Computed values

formula; symmetry; method; FM stabilisation energy against the most favourable competing order [meV per magnetic atom]
VNaO2; R-3m; r2SCAN; -50